Computed values

- clean (110) surface of tungsten, reaction nPrCOOH → C4H7O2* + H* (by C-H scission; nPrCOOH = butanoic acid), 1.13 nm² supercell, gas pressure 10 Pa: transition-state theory on r²SCAN+rVV10 (remark: this method missed its lab check on sticking probabilities) log10(k_rev/s⁻¹) at 250 °C 6.0, log10 of the probability of reaction per gas-surface collision at 250 °C 0.0
- clean (111) surface of copper, reaction HfCp(NMe2)3 → C11H22HfN3* + H* (by C-H scission; HfCp(NMe2)3 = (cyclopentadienyl)tris(dimethylamido)hafnium) at a full inhibitor layer of pyridine (bound by pyridine → C5H4N* + ½ H2; 4.7 per nm²), 1.48 nm² supercell, gas pressure 10 Pa: transition-state theory on r²SCAN+rVV10 (remark: not checked against measurements; a product has no bond to the surface, and might desorb; the inhibitors move aside, over an unknown barrier; with estimated vibrations) log10(k_rev/s⁻¹) at 250 °C 0.1
- non-crystalline Si3N4 with 4.3 surface NH2 and 4.3 surface NH per square nanometer, reaction N-H* + Hf(NEtMe)4 → N-Hf(NEtMe)3* + HNEtMe (Hf(NEtMe)4 = tetrakis(ethylmethylamido)hafnium) at a full inhibitor layer of butanal (bound by butanal → C4H8O*; 0.9 per nm²), 1.16 nm² supercell, gas pressure 10 Pa: transition-state theory on HSE06-D3(BJ)//r²SCAN+rVV10 (remark: not checked against measurements; its edge-sharing tetrahedra may be unusually reactive; one patch of a glass that a learned potential made; the slab has a lower form; with estimated vibrations) log10(k_rev/s⁻¹) at 250 °C 7.7, log10 of the probability of reaction per gas-surface collision at 250 °C -2.0
- clean (0001) surface of ruthenium, reaction Hf(NMe2)4 → C8H23HfN4* + H* (by C-H scission; Hf(NMe2)4 = tetrakis(dimethylamido)hafnium) at a full inhibitor layer of CF3COOH (bound by CF3COOH → C2O2F3* + ½ H2; 6.3 per nm²), 1.57 nm² supercell, gas pressure 10 Pa: transition-state theory on r²SCAN+rVV10 (remark: not checked against measurements; a higher saddle may lie on the way; other bonds change too; the inhibitors move aside, over an unknown barrier; with estimated vibrations) log10(k_rev/s⁻¹) at 250 °C 0.7, log10 of the probability of reaction per gas-surface collision at 250 °C -27.6
- bare (100) face of TiN, reaction [C4H7O]* + Ru(tmm)(CO)3 → [C4H7O]Ru(tmm)(CO)2* + CO (Ru(tmm)(CO)3 = tricarbonyl(trimethylenemethane)ruthenium) at a full inhibitor layer of butanal (bound by butanal → C4H7O* + ½ H2; 5.6 per nm²), 1.78 nm² supercell, gas pressure 10 Pa: transition-state theory on rev-vdW-DF2//r²SCAN+rVV10 (remark: not checked against measurements; an unconfirmed saddle; with estimated vibrations) log10(k_rev/s⁻¹) at 250 °C 9.9, log10 of the probability of reaction per gas-surface collision at 250 °C -33.1
- a-HfO2 with a surface OH coverage of 6.7 per nm², reaction O-H* + SiPh(OMe)3 → O-SiPh(OMe)2* + MeOH (SiPh(OMe)3 = trimethoxy(phenyl)silane), 1.19 nm² supercell, gas pressure 10 Pa: transition-state theory on rev-vdW-DF2//r²SCAN+rVV10 (remark: this method missed its lab check on sticking probabilities; one patch of a glass that a learned potential made; the saddle covers only part of the step) log10(k_rev/s⁻¹) at 250 °C 8.3, log10 of the probability of reaction per gas-surface collision at 250 °C -2.5
- a-SiO2 with a surface OH coverage of 4.1 per nm², reaction O-H* + HfCp(NMe2)3 → O-Hf(C5H5)(NMe2)2* + HNMe2 (HfCp(NMe2)3 = (cyclopentadienyl)tris(dimethylamido)hafnium) at a full inhibitor layer of 1,3-dimethylimidazol-2-ylidene (bound by IMe + H* → C5H9N2*; 0.7 per nm²), 1.45 nm² supercell, gas pressure 10 Pa: transition-state theory on rev-vdW-DF2//r²SCAN+rVV10 (remark: not checked against measurements; an unconfirmed saddle; one patch of a glass that a learned potential made; the slab has a lower form; with estimated vibrations) log10(k_rev/s⁻¹) at 250 °C 6.4, log10 of the probability of reaction per gas-surface collision at 250 °C 0.0
- clean (110) surface of molybdenum, reaction [C4H9S]* + MoOF4 → F* + [C4H9S]MoOF3* at a full inhibitor layer of butanethiol (bound by BuSH → C4H9S* + ½ H2; 5.9 per nm²), less one molecule per cell,, 1.54 nm² supercell, gas pressure 10 Pa: transition-state theory on rev-vdW-DF2//r²SCAN+rVV10 (remark: not checked against measurements; a structure isn't fully relaxed; from a constrained structure, not a true saddle; its electronic state is in doubt; the top may be a constrained point on the way into the layer; with estimated vibrations) log10(k_rev/s⁻¹) at 400 °C -0.7, log10 of the probability of reaction per gas-surface collision at 400 °C 0.0